DFT results

crystal	space group	system	functional	remark	result
Au2Ag	I41/amd	neutral Ag interstitial, 24-atom cell	r2SCAN	-	density of states within about 0.4 eV of the Fermi level 0.262 states/eV per atom
CuPt6Sb	P4/mmm, #123	substitutional Zn impurity at the Pt site (Zn_Pt) (next to 4 Cu and 8 Pt), 1-in-24 replacement	SOGGA	-	density of states within about 0.4 eV of the Fermi level 0.708 states/eV per atom
Au3PdZr2	P4mm, #99	substitutional Ni impurity at the Pd site (Ni_Pd), 1-in-4 replacement	HSE06	-	density of states within about 0.4 eV of the Fermi level 0.273 states/eV per atom
Sr4Ag	Pm-3m	neutral H interstitial, 35-atom cell	r2SCAN+D4	-	density of states within about 0.4 eV of the Fermi level 0.953 states/eV per atom
ordered W0.5Mo0.5Si	P4mm, #99	substitutional Hf impurity at the Mo site (Hf_Mo), 1-in-8 replacement	PBEsol	-	density of states within about 0.4 eV of the Fermi level 0.345 states/eV per atom
Ru2MoZr3Si3	Cm, #8	substitutional Ta impurity at the Zr site (Ta_Zr) (site 1 of 2), 1-in-9 replacement	PBEsol	-	density of states within about 0.4 eV of the Fermi level 0.391 states/eV per atom
Sn3FeCa	I4mm, #107	neutral Sn-site vacancy (V_Sn) (2-fold site), 25-atom supercell	r2SCAN+rVV10	-	density of states within about 0.4 eV of the Fermi level 0.545 states/eV per atom; spin polarisation near the Fermi level -33.75 %; net spin moment of the cell 12.17 μB; largest spin moment on one atom 2.826 μB
In3Y2	Fdd2, #43	substitutional Ga impurity at the In site (Ga_In) (11-fold site), 1-in-18 replacement	PBEsol	-	density of states within about 0.4 eV of the Fermi level 0.710 states/eV per atom
NbRh2Pt	P4/mmm	neutral Rh-on-Nb antisite, 32-atom cell	mBEEF	-	density of states within about 0.4 eV of the Fermi level 0.756 states/eV per atom
HfZrCS	P63mc	neutral Hf vacancy, 32-atom cell	PBEsol	-	density of states within about 0.4 eV of the Fermi level 0.251 states/eV per atom
MgRuNiGa	F-43m	neutral Ni-on-Ga antisite, 32-atom cell	LDA	-	density of states within about 0.4 eV of the Fermi level 0.615 states/eV per atom
LaCa2Se3	P-3m1, #164	neutral Se self-interstitial (Se_i), 24-atom supercell	SOGGA	-	density of states within about 0.4 eV of the Fermi level 0.190 states/eV per atom
WPt3	Pmmn	-	HISS	-	density of states within about 0.4 eV of the Fermi level 0.406 states/eV per atom
VIr6Rh	P4/mmm	Mn substituting for Ir (next to 8 Ir and 4 Rh), 1 in 24	PBEsol	-	density of states within about 0.4 eV of the Fermi level 0.916 states/eV per atom; spin polarisation near the Fermi level 0.89 %; net spin moment of the cell 2.586 μB; largest spin moment on one atom 2.736 μB
Au2Nb	P6/mmm, #191	-	AM05	-	density of states within about 0.4 eV of the Fermi level 0.379 states/eV per atom
ordered Hf0.375Zr0.625N	R-3m, #166	substitutional C impurity at the N site (C_N) (next to 3 Hf and 3 Zr), 1-in-16 replacement	r2SCAN	-	density of states within about 0.4 eV of the Fermi level 0.298 states/eV per atom
Ti2IrSi2	C2/m	-	vdW-DF3-opt1	-	density of states within about 0.4 eV of the Fermi level 0.643 states/eV per atom
LaMg2Si2	I4/mmm, #139	neutral La on the Mg site (La_Mg), 25-atom supercell	PBEsol	-	density of states within about 0.4 eV of the Fermi level 0.476 states/eV per atom
Ti4NbGa3	I4/mcm	-	HSE06	-	density of states within about 0.4 eV of the Fermi level 0.474 states/eV per atom; spin polarisation near the Fermi level 4.96 %; largest spin moment on one atom 0.673 μB
SnPt5P	P4/mmm, #123	substitutional Ir impurity at the Pt site (Ir_Pt) (11-fold site), 1-in-20 replacement	PBEsol	-	density of states within about 0.4 eV of the Fermi level 0.329 states/eV per atom
GaIr2Ca3	R-3c, #167	-	TM	-	density of states within about 0.4 eV of the Fermi level 0.507 states/eV per atom
SnNi3	P63/mmc, #194	-	LDA	-	density of states within about 0.4 eV of the Fermi level 0.832 states/eV per atom
In2Ni6N	Fm-3m, #225	-	PBEsol	doubtful: the average over energy may be far from the value at the Fermi level itself, and can even change the other way	density of states within about 0.4 eV of the Fermi level 0.620 states/eV per atom
Rh4BaSi4	I4/m, #87	substitutional Ge impurity at the Si site (Ge_Si), 1-in-12 replacement	HSE06	-	density of states within about 0.4 eV of the Fermi level 0.277 states/eV per atom